Calculated properties

NaAgF2 (P21/m), +2% uniaxial strain along [100], other dimensions held / PBEsol (remark: doubtful) / static permittivity 11
Cs2Cu2Cl2IBr (Amm2) / PBEsol / static permittivity 7
pyrochlore Lu2Sn2O7 / r2SCAN / static permittivity 21
K2PtSe2 (Immm, #71), strained +0.75% in shear between [100] and [010] / r2SCAN / static permittivity 9